Calculated properties

clean (110) surface of molybdenum, Pt atom (bonded to 4 C, and to 4 Mo of the surface) of intact adsorbed Pt(MeCp)Me3, 0.89 nm⁻² coverage by r2SCAN+rVV10 (remark: partly dissociated, with a bond stretched by over 18%) => smallest bonded Pt–C distance 2.10 Å, distance from Pt to its farthest bonded C neighbor 2.29 Å, closest Pt–Mo contact distance to the surface 2.64 Å, maximum Pt–Mo bond distance to the substrate 2.99 Å, perpendicular height above the outermost heavy atom of the adsorbate-free substrate 2.2 Å
bare W(110), Pt atom (bonded to 4 C, and to 4 W of the surface) of intact adsorbed Pt(MeCp)Me3, coverage 0.88 per nm² by r2SCAN+rVV10 (remark: partly dissociated, with a bond stretched by over 18%; at best metastable, as a reacted form is lower) => smallest bonded Pt–C distance 2.10 Å, distance from Pt to its farthest bonded C neighbor 2.21 Å, closest Pt–W contact distance to the surface 2.60 Å, maximum Pt–W bond distance to the substrate 3.10 Å, perpendicular height above the outermost heavy atom of the adsorbate-free substrate 2.2 Å
clean (111) surface of rhodium, Pt atom (in C8H13Pt; bonded to 7 C) of the adsorbed product of the step Pt(MeCp)Me3 → Pt(MeCp)Me2* + Me*, 1.01 nm⁻² coverage by r2SCAN+rVV10 (remark: the product may have lower forms) => smallest bonded Pt–C distance 2.02 Å, distance from Pt to its farthest bonded C neighbor 2.38 Å, perpendicular height above the outermost heavy atom of the adsorbate-free substrate 4.0 Å